{"formula": "Ge", "sg": "Fd-3m", "case": "ordered alloy with Si on 1 of 2 Ge sites, neutral GeSi cell of symmetry F-43m, in tension along [111], other stresses relaxed", "xc": "r²SCAN", "shortest Ge-Si distance (among the unstrained crystal's neighbours, at the highest stress) [Å]": 2.43, "longest Ge-Si distance (among the unstrained crystal's neighbours, at the highest stress) [Å]": 2.80}